Calculated properties

With r2SCAN with HSE06 band edges, we obtain for the point defect Nb_Ti in O₄SnTi (Cm) (site 2a at 0.34 0 0.82) (remark: further charges may be stable) an ε(+/0) − Ev of 3.11 eV and a donor ionization energy (+/0) of 0.56 eV.